Within r²SCAN on r²SCAN+rVV10 geometries, a surface Ta atom (bonded to 10 Ta, and to Cl of the adsorbate; 0.1 Å above the adsorbate-free surface's top heavy atom; one of 3 alike) beside the adsorbed product of the step SiH2Cl2 → SiH2Cl* + Cl* on bare Ta(110) (coverage 0.81 per nm²) (remark: the product may have lower forms) is found to have a net Bader charge of the tantalum atom in the ground state of 0.11 e, a final-state partial charge on Ta from Bader analysis, including the charge of the core hole of -0.56 e and a CLS_max − CLS_min for Ta 4f7/2 over like atoms (initial state) of 0.05 eV.